Simulation summary

We ran r2SCAN on LaTeO3F (P-1) and found that its ΔH<sub>f</sub> is -2.63 eV per atom.
We ran r2SCAN on magnesium mercury zinc telluride (MgHgZn<sub>2</sub>Te<sub>4</sub>) (#160) and found that its ΔH<sub>f</sub> is -0.57 eV per atom.
We ran PET-OMAD-S (machine-learned potential) on RbHSe (rubidium hydrogen selenide) (#11) and found that its ΔH<sub>f</sub> is -0.69 eV per atom.
When W2RuNi (Pmm2) is calculated with HSE06, the ΔH<sub>f</sub> is 0.15 eV per atom.
When hafnium niobium telluride (Hf<sub>2</sub>NbTe<sub>2</sub>) (#139) is calculated with LDA, the ΔH<sub>f</sub> is -0.62 eV per atom.
We ran MS-PBEl on the Sr-Ca-Ni-Zn compound SrCaNi<sub>2</sub>Zn (#44) and found that its ΔH<sub>f</sub> is -0.07 eV per atom.
When Sr2ZnBi2 (Cmc21) is calculated with PBEsol+D3 (remark: doubtful: it includes the strain energy of another functional's geometry), the ΔH<sub>f</sub> is -0.70 eV per atom.
We ran SCAN on the Sc-Zn-Ga-In compound ScZnGaIn (#47) (remark: doubtful: it includes the strain energy of another functional's geometry) and found that its ΔH<sub>f</sub> is -0.49 eV per atom.
When BeCd<sub>4</sub>S<sub>4</sub>Se (#160) is calculated with PET-OMat-S (machine-learned potential), the ΔH<sub>f</sub> is -0.62 eV per atom.
We ran HSE06 on the La-Au-Co compound LaAuCo<sub>2</sub> (#160) (remark: doubtful: it relaxed to a cell whose proportions differ from the given one's by over 8%) and found that its ΔH<sub>f</sub> is -0.31 eV per atom.
When the Pt-Au-Al compound PtAuAl<sub>2</sub> (#225) is calculated with HSE06 (remark: doubtful: it includes the strain energy of another functional's geometry), the ΔH<sub>f</sub> is -0.69 eV per atom.
When Co2In2Ge (P-3m1) is calculated with PBEsol, the ΔH<sub>f</sub> is -0.10 eV per atom.